1. BaSrBiAt(11-20) slab (space group R3m, No. 160), film thickness 5.0 Å: DFT-HSE06 γ_surf 0.40 J m⁻²
2. full-Heusler TiMn2Ge(1 1 0) slab, film thickness 6.1 Å: PBEsol+DMFT theoretical energy gap 0.00 eV
3. ferroelectric lithium niobate, Ca dopant on a Nb site (CaNb), site fraction 1/8: DD-RSH-CAM (remark: doubtful) theoretical widest band gap in the vicinity of the Fermi level 4.066 eV [observed: undoped LiNbO3 (trigonal, R3c): band gap 4.0 eV]
4. TiNbSb(0 0 1) slab (space group P4/nmm, No. 129), film thickness 17.6 Å: DFT-HSE06 theoretical energy gap 0.00 eV
5. LiBaPO4 (space group Cc), As substituting for P, 1 in 6: DFT-HSE06 theoretical widest band gap in the vicinity of the Fermi level 6.194 eV, theoretical energy separation between the highest filled and lowest empty states 6.194 eV
6. BiInMn2O6 (space group R3, No. 146), As dopant on a Bi site (AsBi), site fraction 1/4: r2SCAN-L net spin magnetic moment per cell 32 Bohr magnetons, highest spin moment of any atom 4.125 Bohr magnetons
7. YLuO3 (space group R-3, No. 148), Sc dopant on an Y site (ScY), site fraction 1/6: DFT-PBEsol theoretical widest band gap in the vicinity of the Fermi level 4.231 eV, theoretical energy separation between the highest filled and lowest empty states 4.231 eV
8. CaLaSe2 (space group I41/amd), (001) surface, 14.8 Å film: DFT-r2SCAN (remark: doubtful: the k-mesh, or the interpolation on it, may be too coarse) density of electronic states g(E) within roughly 0.2 eV on either side of the Fermi level 0.349 states/eV per atom
9. KMnCl3 (space group P4/mbm): DFT-PBEsol (remark: not the ground state) highest spin moment of any atom 4.441 Bohr magnetons [observed: KMnCl3 (orthorhombic, Pnma): ordered moment 3.78 μB (for Mn, 1.4 K)]
10. LiIn5S4Se4 (space group P-42m): DFT-PBEsol volume 26.0 Å³/atom
11. CaY2Ru, film, in (110) orientation,, ~10 Å thick, indexed on the ordered crystal's axes: DFT-PBEsol a-axis length 4.811 Å, b-axis lattice constant 9.441 Å, ⟨dNN⟩ 2.977 Å, geometric thickness (center to center of the outermost atoms) 8.077 Å
12. hexagonal InGaO3, Re dopant on a Ga site (ReGa), 12.5% Re substitution: DFT-r2SCAN a-axis length 3.355 Å, unit-cell parameter c 12.09 Å, average nearest-neighbor distance at the 5-coordinate dopant site 2.052 Å, ΔV/V (per-atom volumes) 1.698 %
13. niobium diarsenide (space group C2/m, No. 12), Cr dopant on a Nb site (CrNb), 6.25% Cr substitution: DFT-PBEsol theoretical energy separation between the highest filled and lowest empty states 0.000 eV
14. Cd2Cu3Si (space group P63/mmc): DFT-PBEsol (remark: doubtful) density of electronic states g(E) within roughly 0.4 eV on either side of the Fermi level 0.221 states/eV per atom
15. CsAuCdSe2 (space group C2/m, No. 12), neutral Au-on-Cd antisite defect (AuCd), calculated in a cell of 30 atoms: DFT-HSE06 theoretical widest band gap in the vicinity of the Fermi level 2.091 eV, theoretical energy separation between the highest filled and lowest empty states 0.000 eV
16. La2NiGa6(3 1 1) slab (space group Fm-3m, No. 225), film thickness 10.6 Å: DFT-HSE06 vacuum work function 3.73 eV
17. LaCoGeN (space group P4/nmm, No. 129): MACE-MPA-0 (machine-learned potential) Hill shear modulus 51.78 GPa, VRH Young's modulus 135.2 GPa, C11 158.7 GPa, C12 72.36 GPa, C13 99.88 GPa, C33 202.1 GPa
18. Pb5HgTe6 (space group C2/m, No. 12), neutral Pb vacancy (VPb) (site 3 of 3), calculated in a cell of 36 atoms: DFT-PBEsol theoretical energy separation between the highest filled and lowest empty states 0.000 eV
19. MgRu2Al3, (110) film, about 9 Å thick (on the ordered crystal's own axes), with In for the outermost Al: DFT-PBEsol ⟨dNN⟩ 2.582 Å, geometric thickness (center to center of the outermost atoms) 7.323 Å, distance from a substituted site to the nearest host atom in the film 2.648 Å
20. Y2PdGa(1 1 0) slab (space group Fm-3m, No. 225), film thickness 9.9 Å: DFT-PBEsol γ_surf 1.04 J m⁻²
21. Mn2NiGe (space group P4/mmm): PBEsol+DMFT largest long-lived d-shell local moment in the paramagnetic state 3.135 Bohr magnetons, instantaneous d-shell moment (maximum over sites) 3.387 Bohr magnetons
22. Ti3Zn2Ga(1 1 0) slab (space group P4/mmm, No. 123), film thickness 5.9 Å: DFT (LDA) density of electronic states g(E) within roughly 0.2 eV on either side of the Fermi level 1.274 states/eV per atom
23. zinc metastannate (space group C2, No. 5): sX-LDA theoretical energy gap 2.27 eV [observed: ZnSnO3 (phase not stated): band gap 3.5 eV (1e+20 carriers per cm³)]
24. Zr2NbSe6 (space group C2/m, No. 12): r2SCAN+SOC theoretical energy gap 0.00 eV